compound & symmetry & theory & remark & result \\
\hline
Ac2O2BrCl & P4mm & GGA-PBEsol & - & average ε$_∞$ 4.352; directionally averaged long-wavelength refractive index 2.086; birefringence Δn (n$_e$ − n$_o$) -0.031 \\
orthorhombic Cs$_2$PtSSe & No. 44 & GGA-PBEsol & - & average ε$_∞$ 6.241; directionally averaged long-wavelength refractive index 2.498 \\
tetragonal NaAgAl$_2$Se$_4$ & No. 82 & EV93 & - & average ε$_∞$ 5.231; directionally averaged long-wavelength refractive index 2.287; birefringence Δn (n$_e$ − n$_o$) -0.064 \\
monoclinic In$_2$TaNbO$_8$ & No. 3 & GGA-PBEsol & - & average ε$_∞$ 5.115; directionally averaged long-wavelength refractive index 2.262 \\
orthorhombic AgBC$_4$P$_2$N$_2$ & No. 35 & GGA-PBEsol & - & average ε$_∞$ 3.243; directionally averaged long-wavelength refractive index 1.801 \\
rhombohedral MgSc$_2$GeO$_6$ & No. 146 & GAM & - & average ε$_∞$ 4.177; directionally averaged long-wavelength refractive index 2.044 \\
rhombohedral MgCd$_6$SeTe$_6$ & No. 160 & GGA-PBEsol & doubtful & average ε$_∞$ 8.329; directionally averaged long-wavelength refractive index 2.886 \\
monoclinic NaZn$_2$AlSeS$_3$ & No. 8 & GGA-PBEsol & - & average ε$_∞$ 5.361; directionally averaged long-wavelength refractive index 2.315 \\
monoclinic AlInV$_2$O$_8$ & No. 12 & GGA-PBEsol & - & average ε$_∞$ 4.178; directionally averaged long-wavelength refractive index 2.044 \\
monoclinic Cd$_3$Al$_2$GaAs$_3$Se$_3$ & No. 8 & GGA-PBEsol & doubtful & average ε$_∞$ 9.863; directionally averaged long-wavelength refractive index 3.141 \\
monoclinic ScGaAl$_2$N$_4$ & No. 6 & r²SCAN & - & average ε$_∞$ 5.101; directionally averaged long-wavelength refractive index 2.259 \\
monoclinic CsNa$_2$TaSe$_3$S & No. 8 & GGA-PBEsol & - & average ε$_∞$ 4.348; directionally averaged long-wavelength refractive index 2.085 \\